Within RPBE//r²SCAN+rVV10, the reaction BuNH2 → C4H10N* + H* (by N-H scission; BuNH2 = butylamine) on bare tungsten(110) (simulation cell cross-section 1.13 nm²) (remark: not checked against measurements) is found to have a reaction energy to the adsorbed products, relative to the separated reactants of -1.03 eV. Within r²SCAN+rVV10//rev-vdW-DF2, the reaction Al(CH3CH(CH2)CH3)3* + ScCp2Cl* → Al(CH3CH(CH2)CH3)3Cl* + ScCp2* on Al/Sc-terminated Al3Sc(111) (remark: this method puts whole depositions too far uphill) is found to have a reaction energy at infinite separation of the adsorbed species of 0.46 eV. the reaction Ru(cymene)* + O* → Ru(cyclo[C(CH(CH3)2)CHCHC(CH2)CHCH])* + OH* on Ru(0001) (cymene: p-cymene) was studied in RPBE//rev-vdW-DF2 (remark: this method puts whole depositions too far uphill), where its reaction energy at infinite separation of the adsorbed species equals 1.28 eV. Within RPBE//rev-vdW-DF2, the reaction SiH4* → SiH3* + H* on Ru/Si-terminated CsCl-type RuSi(110) (remark: not checked against measurements) is found to have a reaction energy at infinite separation of the adsorbed species of 0.03 eV. Within optB88-vdW//rev-vdW-DF2, the reaction Ru(chd)(CO)* → Ru(chd)* + CO* on Al-terminated RuAl(100) (chd: 1,3-cyclohexadiene) (remark: this method puts whole depositions too far uphill) is found to have a reaction energy at infinite separation of the adsorbed species of 1.08 eV. Within RPBE//rev-vdW-DF2, the reaction Me-amd* + O* → CH3NC(CH3)NCH2* + OH* on Rh(111) (Me-amd: N,N'-dimethylacetamidinate) (remark: not checked against measurements) is found to have a reaction energy at infinite separation of the adsorbed species of 0.19 eV. Within optB88-vdW//rev-vdW-DF2, the reaction Mo(CO)6* → Mo(CO)5* + CO* on Si-terminated hexagonal MoSi2(10-11) (remark: this method puts whole depositions too far uphill; the surface itself rearranges) is found to have a reaction energy at infinite separation of the adsorbed species of -1.41 eV. Within rev-vdW-DF2//r²SCAN+rVV10, the reaction H* + H* → H2(g) (recombinative desorption) at the two atoms of one dimer (Ge-H and Si-H) on H-covered Ge(001)-2×1 (2.56 nm² cell) (remark: not checked against measurements; other bonds change too; the surface rearranged as it relaxed) is found to have an energy of reaction to the separated products of 1.36 eV, a reaction energy to the adsorbed products, before desorption of 1.30 eV and an E_des of the gaseous product of 0.06 eV.